InGaSe2 [#160], sheet, 1 ML by PBE+D3(BJ) -> cleavage energy Ecl 0.3 J/m^2
MgCd2SeTe2 [P3m1] by GLLB-SC -> orientationally averaged effective hole mass (harmonic average) 0.291 m0
Pb3Se2Te [C2/c], (010) surface, 19.8 Å film by AM05 -> valence band maximum below the vacuum level 4.5 eV
LiVO2 [R-3m], (11-20) surface, 5.5 Å film by GGA-PBEsol -> average distance from each atom to its closest neighbor 1.889 angstrom, z_max − z_min of the slab's atomic positions 4.177 angstrom, minimum interatomic distance 1.816 angstrom
NbW4 [#166] by GGA-PBE -> unit cell dimension a 4.531 angstrom, cell parameter along the c axis 13.88 angstrom
TiGe3O8 [P3m1] by WC (remark: doubtful: the cell and its end members may not have kept one structure) -> energy relative to the composition-weighted average of TiO2 and GeO2 in their P63/mmc forms -37.56 meV/atom
(101) bct Sn surface [#139], d_slab = 11.0 Å by GGA-PBE -> average distance from each atom to its closest neighbor 3.266 angstrom, z_max − z_min of the slab's atomic positions 8.286 angstrom, minimum interatomic distance 3.266 angstrom
WMoTe4 [#6] by PBE+D3(BJ) -> average volume per atom 25 Å3/atom
FeVS2Te2 [#8], sheet, 1 ML by PBE+D3(BJ) -> average distance from each atom to its closest neighbor 2.393 angstrom, z_max − z_min of the atomic positions 3.237 angstrom, unit cell dimension a 3.320 angstrom, unit-cell edge length b 5.616 angstrom
TaWSe4 [C2/m] by PBE+D3(BJ) -> average volume per atom 21 Å3/atom
FeAl [Pm-3m], (110) surface, 6.0 Å film by GGA-PBEsol -> electronic density of states near the Fermi level (within about 0.2 eV) 1.252 states/eV per atom, degree of spin polarisation around EF -68.84 %, highest spin moment of any atom 1.754 μ_B
Mg5ZnO6 [#12], neutral Mg vacancy defect (Vac_Mg) (site 3 of 3), 24-atom supercell by r²SCAN -> average outward relaxation of the first-neighbor shell around the defect 0.108 angstrom, largest host-atom relaxation distance 0.142 angstrom
(101) Cu2TlTe2 surface [#139], d_slab = 7.8 Å by GGA-PBE -> average distance from each atom to its closest neighbor 2.680 angstrom, z_max − z_min of the slab's atomic positions 7.121 angstrom, minimum interatomic distance 2.519 angstrom
tetragonal LaOCl [#129], I dopant on a Cl site (I_Cl), site fraction 1/16 by r²SCAN -> unit cell dimension a 4.127 angstrom, cell parameter along the c axis 7.048 angstrom, ⟨d⟩ from the doped site to its 18 NNs 3.594 angstrom, volume change per atom 1.849 %
In3Al3S2Se4 [#8] by SevenNet-l3i5+D3(BJ) (machine-learned potential) -> formation enthalpy -0.6 eV atom⁻¹
SnPtSe4 [#12] by rev-vdW-DF2 -> mean interlayer d-spacing 5.666 angstrom
(001) rutile IrO2 surface, d_slab = 6.3 Å by GGA-PBEsol -> average distance from each atom to its closest neighbor 1.905 angstrom, z_max − z_min of the slab's atomic positions 4.806 angstrom, minimum interatomic distance 1.881 angstrom
Fe2PtNi [#47] by EAM (force field) -> lowest zone-centre optic mode frequency (negative when imaginary) 92.67 cm⁻¹
ZnCdTi2O6 [#146] by GGA-PBEsol -> GH 53.72 GPa, Hill Young's modulus EH 145.9 GPa, highest zone-center phonon frequency of the computed cell 692.3 cm⁻¹, energy relative to the composition-weighted average of ZnTiO3 and CdTiO3 in their R-3 forms 9.556 meV/atom, VRH Poisson's ratio 0.358, longitudinal wave velocity of the polycrystalline aggregate 6.600 km/s
Mo4AlCrN6 [#146] by PET-OMat-S (machine-learned potential) -> formation enthalpy -0.5 eV atom⁻¹
(11-20) LiNbO3-type LiTaO3 surface, d_slab = 10.3 Å by vdW-DF-C09 (remark: doubtful: it includes the strain energy of another functional's geometry) -> E_surf 1.6 J/m^2
KAu4Sn2 [#140], La dopant on a K site (La_K), site fraction 1/4 by GGA-PBE -> electronic density of states near the Fermi level (within about 0.4 eV) 0.369 states/eV per atom
LiScTe4 [P21/c] by GGA-PBEsol -> unit cell dimension a 6.917 angstrom, unit-cell edge length b 6.965 angstrom, cell parameter along the c axis 6.955 angstrom
Zn2Cd2S2SeTe [Pm] by LDA (remark: doubtful: it includes the strain energy of another functional's geometry) -> energy relative to the composition-weighted average of Cd4S2SeTe and Zn4S2SeTe in their Pm forms 13.45 meV/atom